DFT results

bare GaAs(110), I atom (in H2ISi; bonded to Si) of reacted SiH2I2 (split into H2ISi (on As) and I (on Ga)), coverage 0.74 per nm²
functional: r2SCAN on r2SCAN+rVV10 geometries
remark: other products may be lower
Bader charge of I (ground state): -0.49 e
Bader charge of I (with the core hole, counting its charge): 0.09 e
adsorbate's gain of Bader electrons with the core hole (which overstates the charge transfer): 0.41

Mo [Im-3m], I migration by the interstitial mechanism, at the highest saddle for diffusion in three dimensions, I next to 8 Mo, host Mo displaced off the lattice sites
functional: r2SCAN
Bader charge of I: -0.53 e
Bader volume of I: 18.4 Å³

titanium disilicide [No. 63], I diffusing interstitially, I displacing Si from its lattice site at rest, top saddle point for migration within (010), 2 Ti + 8 Si neighbours, Si host atoms off their ideal sites
functional: r2SCAN
Bader charge of I: -0.57 e
Bader volume of I: 22.8 Å³

pristine (-111) facet of m-ZrO2, I atom (bonded to 2 Zr of the surface) of reacted TiI4 (split into I3Ti (on O and Zr) and I (on Zr)), coverage 0.75 × 10¹⁴ cm⁻²
functional: r2SCAN on r2SCAN+rVV10 geometries
remark: other products may be lower
Bader charge of I (ground state): -0.60 e
Bader charge of I (with the core hole, counting its charge): 0.08 e
adsorbate's gain of Bader electrons with the core hole (which overstates the charge transfer): 0.23